With r2SCAN+rVV10, we obtain for the fluorinated (0001) surface of wurtzite ZnO (initial bridging F coverage 5.6 nm⁻²) at an adsorbed HF coverage of 7.4 nm⁻² (in-plane supercell area: 1.08 nm2) (remark: a rebuilt layer, which a real surface needn't reach; from a provisional projection; the polar slab has an unscreened field) a mean ICOHP per F–Zn bond for added F coordinated to 4 Zn and lying more than 0.6 Å below at least one of them of -0.89 eV and a mean ICOBI bond order of F–Zn bonds for an added F atom bound to 4 Zn with at least one of them over 0.6 Å higher than itself of 0.09.